{"formula": "tetragonal BaTiO3", "sg": "P4mm", "case": "Mo on Ba's site", "xc": "HSE06 hybrid DFT", "remark": "By its imaginary polar vibration the perfect crystal would distort at 0 K, and these numbers are for the undistorted form", "emission bandwidth at 300 K for hole capture by a center of charge +3 [eV]": 0.63}
{"formula": "KInBr3", "sg": "P-3", "case": "Te(Br), at (x, y, z) = (0.09, 0.39, 0.12), Wyckoff 6g", "xc": "r2SCAN+rVV10 with HSE06 band edges", "emission linewidth at 300 K for electron capture by the 0 charge state [eV]": 0.44}
{"formula": "Ba3Al(BO3)3", "sg": "R-3", "case": "V(Ba)", "xc": "r2SCAN with HSE06 band edges", "emission linewidth at 300 K for electron capture by the -1 charge state [eV]": 0.79}
{"formula": "α-Si3N4", "sg": "P31c", "case": "Sr on Si's site, site 6c at 0.08 0.51 0", "xc": "HSE06 hybrid DFT", "emission linewidth at 300 K for electron capture by the -1 charge state [eV]": 0.72}
{"formula": "CdZnSe2", "sg": "P3m1", "case": "interstitial Se", "xc": "r2SCAN+rVV10 with HSE06 band edges", "emission linewidth at 300 K for electron capture by the +1 charge state [eV]": 0.30}
{"formula": "beta-GeSe2", "sg": "P21/c", "case": "Sb on Ge's site, site 4e at 0.16 0.5 0.3", "xc": "r2SCAN+rVV10 with HSE06 band edges", "emission linewidth at 300 K for electron capture by the +1 charge state [eV]": 0.38}
{"formula": "Ag2BeSiSe4", "sg": "I-4", "case": "Ni(Be)", "xc": "r2SCAN with HSE06 band edges", "emission bandwidth at 300 K for hole capture by a center of charge -1 [eV]": 0.23}
{"formula": "Na2PdO2", "sg": "Immm", "case": "Na(i)", "xc": "r2SCAN with HSE06 band edges", "remark": "further charges may be stable", "emission bandwidth at 300 K for hole capture by a center of charge 0 [eV]": 0.59}